Calculated properties

## wurtzite AlN [P63mc], Se on N's site, charge 0, spin 1/2, about Cs symmetry, nucleus: Se with 4 Al at 2.28 to 2.36 Å, part of the defect, 2.36 Å from the atom with the most spin
r2SCAN on HSE06 geometries results
remark: the isotropic part lacks core polarization; in a test radical the isotropic part was over 25% off the all-electron value
Fermi contact hyperfine parameter a of ⁷⁷Se: -5.10 MHz
axial part b of the ⁷⁷Se hyperfine interaction (A∥ = a_iso + 2b): 0.26 MHz